First-principles data

* wurtzite AlN (space group P63mc), Li_Al–Ga_Al pair, charge 0, spin 1, about Cs symmetry, nucleus: Li with 4 N at 1.90 to 2.27 Å, part of the defect, 2.21 Å from the atom with the most spin: DD-PBE0 on HSE06 geometries isotropic HFCC of ⁷Li -8.00 MHz, dipolar HFCC A_dip of ⁷Li (A∥ = A_iso + 2A_dip) -1.50 MHz, ⁷Li quadrupole coupling constant (QCC) 0.42 MHz, site spin magnetisation (Voronoi-cell integration) 0.062 electrons
* monoclinic HfO2 (space group P21/c), In on Hf's site next to interstitial Li, charge -1, spin 1/2, about C1 symmetry, nucleus: Li with 4 O at 1.88 to 1.96 Å, 1 In at 2.42 Å and 1 Hf at 2.53 Å, part of the defect, 2.53 Å from the atom with the most spin: DD-PBE0 on HSE06 geometries (remark: this charge is never the stable one) isotropic HFCC of ⁷Li -0.87 MHz, dipolar HFCC A_dip of ⁷Li (A∥ = A_iso + 2A_dip) 0.78 MHz, ⁷Li quadrupole coupling constant (QCC) -0.50 MHz, site spin magnetisation (Voronoi-cell integration) 0.013 electrons
* beta-Ga2O3 (space group C2/m), N on O's site next to interstitial Li, charge +1, spin 1/2, on the O site with 3 Ga at a mean 1.87 Å, about C1 symmetry, nucleus: Li with 4 O at 1.74 to 2.22 Å and 2 Ga at 2.30 to 2.36 Å, part of the defect, 4.63 Å from the atom with the most spin: r2SCAN on HSE06 geometries isotropic HFCC of ⁷Li 0.31 MHz, dipolar HFCC A_dip of ⁷Li (A∥ = A_iso + 2A_dip) 0.32 MHz, ⁷Li quadrupole coupling constant (QCC) -0.41 MHz, site spin magnetisation (Voronoi-cell integration) 0.000 electrons
* InGaZnO4 (space group P2/m), Li_Zn–Ga_Zn pair, Ga and Zn ordered in rows, charge +1, spin 1/2, about C1 symmetry, nucleus: Li with 4 O at 1.92 to 2.03 Å, part of the defect, 2.01 Å from the atom with the most spin: HSE isotropic HFCC of ⁷Li -3.15 MHz, dipolar HFCC A_dip of ⁷Li (A∥ = A_iso + 2A_dip) 2.62 MHz, ⁷Li quadrupole coupling constant (QCC) -0.14 MHz, site spin magnetisation (Voronoi-cell integration) -0.004 electrons, spin-up minus spin-down p occupation in the atom's PAW sphere -0.001 electrons